Computed values

[r²SCAN+rVV10] MgCp2 adsorbed on a free monolayer of WSe2, coverage 0.66 per nm², intact: total Bader charge summed over the adsorbate atoms, net of nuclear charge = 0.03 e, adsorption-induced vacuum level shift = -0.18 eV
[rev-vdW-DF2] SiH2SiH2* on the Ni-terminated δ-Ni2Si(100) surface (axes b < a < c): q_Bader(ads) = 0.21 e, ΔWF on adsorption, 1.05 nm² per adsorbate = -0.04 eV, highest adsorbate normal-mode frequency (harmonic approximation) = 2097 cm^-1
[rev-vdW-DF2] CH adsorbed on Rh(111) precovered with 4.0 C per nm², 1.01 nm² cell: q_Bader(ads) = -0.22 e, Δφ on adsorption = -0.23 eV, highest adsorbate normal-mode frequency (harmonic approximation) = 3009 cm^-1
[rev-vdW-DF2] Al/Ni-terminated NiAl(110) with adsorbed CHCHNH: q_Bader(ads) = -1.20 e, ΔWF on adsorption, 0.94 nm² per adsorbate = -0.66 eV, highest adsorbate normal-mode frequency (harmonic approximation) = 3452 cm^-1
[rev-vdW-DF2] Al(CH3CH(CH2)CH3)F adsorbed on Al-terminated γ-TiAl(110): q_Bader(ads) = -0.62 e, ΔWF on adsorption, 1.37 nm² per adsorbate = -0.05 eV, highest adsorbate normal-mode frequency (harmonic approximation) = 3001 cm^-1
[rev-vdW-DF2] SiH2N(CH3)2 on Si-terminated tetragonal WSi2(112): q_Bader(ads) = -0.34 e, ΔWF on adsorption, 1.24 nm² per adsorbate = -0.52 eV, highest adsorbate normal-mode frequency (harmonic approximation) = 3021 cm^-1
[r²SCAN+rVV10] NH2/Si(111):H, with each top-layer Si bonded to a single H, molecular adsorption, coverage 0.87 nm⁻² (remark: at best metastable, as a reacted form is lower in r2SCAN+rVV10; a bond of the surface opens; some Bader basins are ill defined): total Bader charge summed over the adsorbate atoms, net of nuclear charge = -0.79 e
[r²SCAN+rVV10] EtCOOH adsorbed on Mo(110), with half a layer of O in threefold hollows (2×1), molecular adsorption, coverage 0.89 nm⁻²: total Bader charge summed over the adsorbate atoms, net of nuclear charge = 0.02 e, ΔΦ = -0.98 eV
[r²SCAN+rVV10] CF2 on AlN(0001), top Al atoms three-quarters NH2-terminated and one-quarter NH3-terminated, molecular adsorption, coverage 1.00 nm⁻² (remark: the slab has an unscreened polarization field; at best metastable, as a reacted form is lower in r2SCAN+rVV10): total Bader charge summed over the adsorbate atoms, net of nuclear charge = -0.13 e, adsorption-induced vacuum level shift = 0.30 eV
[rev-vdW-DF2] SiH3 adsorbed on the Cl-precovered (8.5 nm⁻²), Co/Si-terminated CoSi(100) surface, slab cell with a surface area of 1.17 nm² (remark: the surface itself rearranges): q_Bader(ads) = 0.24 e, Δφ on adsorption = -0.05 eV, highest adsorbate normal-mode frequency (harmonic approximation) = 2230 cm^-1
[r²SCAN+rVV10] HNMe2 adsorbed on Ir(111), with a quarter layer of O in fcc hollows (2×2), coverage 0.98 per nm², intact: total Bader charge summed over the adsorbate atoms, net of nuclear charge = 0.26 e, ΔΦ = -1.19 eV
[rev-vdW-DF2] CH3C adsorbed on Ru(10-15): q_Bader(ads) = -0.53 e, ΔWF on adsorption, 1.35 nm² per adsorbate = -0.17 eV, highest adsorbate normal-mode frequency (harmonic approximation) = 2956 cm^-1
[rev-vdW-DF2] OH adspecies on the Al termination of Al3Ta(110): q_Bader(ads) = -0.95 e, ΔWF on adsorption, 1.4 nm² per adsorbate = -0.07 eV, highest adsorbate normal-mode frequency (harmonic approximation) = 3572 cm^-1
[r²SCAN+rVV10] SiH3(NEt2) adsorbed on β-Si3N4(0001) with 6.0 NH2 and 6.0 NH per nm², molecular adsorption, coverage 0.67 nm⁻²: total Bader charge summed over the adsorbate atoms, net of nuclear charge = -0.01 e, adsorption-induced vacuum level shift = 0.10 eV
[r²SCAN+rVV10] NH2/freestanding 1L-MoS2 with V_S in the top S plane at a concentration of 1 per 16 sites of that plane, molecular adsorption, coverage 0.72 nm⁻²: total Bader charge summed over the adsorbate atoms, net of nuclear charge = -0.44 e, adsorption-induced vacuum level shift = -0.19 eV, absolute Hirshfeld spin moment of the adsorbate = 0.06 μ_B
[r²SCAN+rVV10] 1,2,4-triazole adsorbed on amorphous SiO2 with 4.1 F per nm², molecular adsorption, coverage 0.69 nm⁻² (remark: one small patch, and a learned potential made the glass; the surface is metastable, as it has a lower form): total Bader charge summed over the adsorbate atoms, net of nuclear charge = 0.07 e, adsorption-induced vacuum level shift = -0.67 eV
[r²SCAN+rVV10] (2,4-dimethylpentadienyl)(ethylcyclopentadienyl)ruthenium adsorbed on hydroxylated anatase TiO2(001), with 4.7 terminal OH per nm², coverage 0.78 per nm², intact (remark: the real surface's reconstruction is left out): total Bader charge summed over the adsorbate atoms, net of nuclear charge = 0.13 e, adsorption-induced vacuum level shift = -0.83 eV
[rev-vdW-DF2] CHCHCHCHCHO adsorbate on Ni(111): q_Bader(ads) = -0.96 e, ΔWF on adsorption, 0.85 nm² per adsorbate = -0.92 eV, highest adsorbate normal-mode frequency (harmonic approximation) = 3013 cm^-1
[r²SCAN+rVV10] HCl/TiO2-terminated tetragonal SrTiO3(001) (clean), molecular adsorption, coverage 0.83 nm⁻² (remark: the real surface's reconstruction is left out; at best metastable, as a reacted form is lower in r2SCAN+rVV10): total Bader charge summed over the adsorbate atoms, net of nuclear charge = -0.01 e, adsorption-induced vacuum level shift = -0.31 eV
[rev-vdW-DF2] Ta(CH3O)5(NH3) adsorbed on the N-terminated (10-11) surface of ε-TaN: q_Bader(ads) = -0.56 e, ΔWF on adsorption, 1.96 nm² per adsorbate = -0.80 eV, highest adsorbate normal-mode frequency (harmonic approximation) = 3452 cm^-1
[r²SCAN+rVV10] HfF4 on 1 ML fcc-site H preadsorbed on Co(0001), molecular adsorption, coverage 1.19 nm⁻²: total Bader charge summed over the adsorbate atoms, net of nuclear charge = -0.06 e, ΔΦ = 0.43 eV, absolute Hirshfeld spin moment of the adsorbate = 0.00 μ_B
[rev-vdW-DF2] surface-bound NH2 on IrSi (011) in the b < a < c axis setting, Si-terminated: q_Bader(ads) = -0.71 e, ΔWF on adsorption, 1.57 nm² per adsorbate = -0.23 eV, highest adsorbate normal-mode frequency (harmonic approximation) = 3555 cm^-1
[rev-vdW-DF2] C2H4 adsorbed on the N-precovered (13.8 nm⁻²), Al/Sc-terminated Al3Sc(111) surface, slab cell with a surface area of 1.16 nm² (remark: the surface itself rearranges; the layer rearranges into a lower form than its reference; the layer is metastable): q_Bader(ads) = -1.37 e, Δφ on adsorption = -0.19 eV, highest adsorbate normal-mode frequency (harmonic approximation) = 2977 cm^-1
[rev-vdW-DF2] Al/Ir-terminated IrAl(110) surface with adsorbed Ir(CH3NC(CH3)NCH2): q_Bader(ads) = -1.15 e, ΔWF on adsorption, 1.02 nm² per adsorbate = -1.46 eV, highest adsorbate normal-mode frequency (harmonic approximation) = 3073 cm^-1